Computed values

r2SCAN gives an O atom (bonded to 1 In, 2 Ga and 1 Zn; 2.83 Å from the defect) at an O vacancy (charge +2; the missing O was bonded to 1 In, 1 Ga and 2 Zn; nearest metals Zn at 2.2 Å, In at 2.5 Å, Ga at 2.7 Å, Zn at 3.0 Å and In at 3.5 Å) in a-InGaZnO$_{4}$ (cooling rate 3 K/ps) (remark: such values missed their lab check; a learned potential made the glass; includes a lasting rearrangement of the glass) a quadrupole coupling C_Q of ¹⁷O of 3.05 MHz and a field-gradient asymmetry η of 0.59.